Calculated properties

Within r2SCAN meta-GGA, the (001) surface of B-Nb2O5 [C2/c] (ending in O over O) is found to have a surface relaxation Δz of the outer O atoms (relative to the slab center, outward positive) of 0.10 Å.

A disordered solid solution of La2MgRh0.5Ti0.5O6 [P2_1/c, no. 14] was studied in r2SCAN meta-GGA, where its site-averaged size of the atomic-sphere spin moment on rhodium equals 0.53 Bohr magnetons.

Within HSE06 hybrid DFT, the Li2BeF4(11-20) surface [R-3, no. 148] (terminated by a half layer of F, with 2 F and Li2Be beneath, from the bulk band edges) is found to have an electron affinity χ of 0.90 eV.

The vacancy-vacancy pair (Va_W–Va_S) in 2H-WS2 [P6_3/mmc, no. 194] was studied in r2SCAN meta-GGA (remark: v_S–v_W(-3) may not be converged; at or just beyond a band edge in HSE06), where its (2−/3−) charge transition level above the VBM equals 1.24 eV.